DFT results

[PBE] SmPtSb in F-43m, cubic: mass per unit volume = 10.30 g/cc, E_compound − E_competing phases = -129 meV atom⁻¹
[PBE] Y8P3I8 in R-3m, rhombohedral: calculated energy gap = 0.0 eV
[r2SCAN+rVV10] Bi2ReO6Cl in P-3m1, trigonal: mass per unit volume = 5.81 g/cc, E_compound − E_competing phases = 284 meV atom⁻¹, E_coh per atom = 4.44 eV per atom
[r2SCAN] BaIr2Al2 in I4/mmm, tetragonal: formation enthalpy = -0.7 eV per atom
[r2SCAN] ScRhSiH in Pnma: formation enthalpy = -0.9 eV per atom
[diffusion Monte Carlo on cohesion (with LDA's fixed nodes)] NaLaS2 in I41/amd, tetragonal: DMC cohesive energy = 4.98 eV per atom
[PBE against the same mixture] CuNiO2 in P3121, trigonal, compare: mixture: ΔE_PBE vs. competing-phase mixture = 43 meV atom⁻¹
[r2SCAN] ScPt2Al in Pmma: atomic volume = 16 Å^3/atom
[r2SCAN+U] FeCr(BO3)2 in R-3, rhombohedral: formation enthalpy = -2.4 eV per atom
[TASK] Rb2MgBeF6 in Fm-3m, cubic: calculated E_g^dir − E_g (TASK) = 0.00 eV
[PBE] Ho3Hf2B10 in P6/mmm: atomic volume = 11 Å^3/atom
[HSE06] CuAuI2 in Cmme, orthorhombic: calculated min. direct gap = 2.57 eV
[PBE] SrU2Se4 in I-42d, tetragonal: highest magnetic moment on any atom = 2.56 Bohr magnetons, μ_0M = 0.40 T, abs((N_↑ − N_↓)/(N_↑ + N_↓)) at E_F = 100 %, ferromagnetic stabilization energy relative to the lowest competing magnetic order = 65 meV per magnetic atom
[r2SCAN] Ti3Fe2Sb2 in R3m, rhombohedral: net magnetic moment μ = 0.3 Bohr magnetons per atom
[HSEsol] Cs2BeTeS in Ima2, orthorhombic: calculated min. direct gap = 3.37 eV, mass per unit volume = 4.25 g/cc, E_compound − E_competing phases = 111 meV atom⁻¹
[r2SCAN] ScBe2 in P6/mmm, hexagonal: mass per unit volume = 2.53 g/cc, E_compound − E_competing phases = 113 meV atom⁻¹, E_coh per atom = 3.93 eV per atom, total DOS at the Fermi energy = 0.48 per eV per atom